First-principles data

hydroxylated HfO₂ (monoclinic) (1̄11), 2.3 terminal + 2.3 bridging OH/nm^2, reaction O-H* + Hf(NEt2)4 → O-Hf(NEt2)3* + HNEt2 (first ligand exchange), cell cross-section 1.31 nm² parallel to the surface | RPBE//r2SCAN+rVV10 (remark: not checked against measurements) | adsorption energy before reaction (negative if bound) 1.28 eV | reaction energy (from the separated reactants to the separated products) -0.01 eV | reaction energy (from the separated reactants to the separated products, at the best site found) 0.10 eV | reaction energy (from the separated reactants to the adsorbed products, before desorption) 0.90 eV
Os (osmium) (space group P6₃/mmc, No. 194), (0001) intrinsic stacking fault with ...ABABCACA... stacking | RPBE on r2SCAN geometries (remark: not checked against measurements) | fault energy 720 mJ/m²
gaseous GeF3Cl, name: chlorotrifluorogermane | binary-encounter-Bethe (BEB) theory on Hartree-Fock orbitals with an ωB97M-V threshold (remark: not checked against measurements) | total electron-impact ionization cross section at 15 eV 0.237 Å² | total electron-impact ionization cross section at 20 eV 1.23 Å² | total electron-impact ionization cross section at 30 eV 3.74 Å² | total electron-impact ionization cross section at 50 eV 6.36 Å² | total electron-impact ionization cross section at 70 eV 7.35 Å² | total electron-impact ionization cross section at 100 eV 7.67 Å²
gaseous IrO2H2⁺, singlet, cation of: dihydridodioxoiridium | ωB97X-D3(BJ) | Ir-O distance (center to ligand) 1.655 Å | Ir-H distance (center to ligand) 1.571 Å | H-Ir-H angle 82 degrees | H-Ir-O angle 103 degrees | O-Ir-O angle 145 degrees